{"formula": "Ge2SiN4", "sg": "R3m", "case": "neutral O interstitial, 28-atom cell", "xc": "HSE06@PBE", "calculated maximum gap around the Fermi energy [eV]": 2.591, "calculated HOMO-LUMO gap [eV]": 2.591}
{"formula": "orthorhombic Ta2O5", "sg": "Pmmn, No. 59", "case": "Hf at the Ta position, Hf doping level: 25%", "xc": "HSEsol", "calculated maximum gap around the Fermi energy [eV]": 2.089, "calculated HOMO-LUMO gap [eV]": 0.000, "highest spin magnetic moment among all atomic sites [μB]": 0.345, "expt.": "undoped Ta2O5 (phase not stated): band gap 4.0 eV (approximate)"}
{"formula": "tetragonal GeCS4", "sg": "I-4, No. 82", "xc": "HSE06@PBE", "calculated maximum gap around the Fermi energy [eV]": 2.908, "calculated HOMO-LUMO gap [eV]": 2.908}
{"formula": "InGaAlAs3", "sg": "Imm2", "case": "neutral Ga vacancy, 30-atom cell", "xc": "GGA-PBEsol", "calculated maximum gap around the Fermi energy [eV]": 0.498, "calculated HOMO-LUMO gap [eV]": 0.000}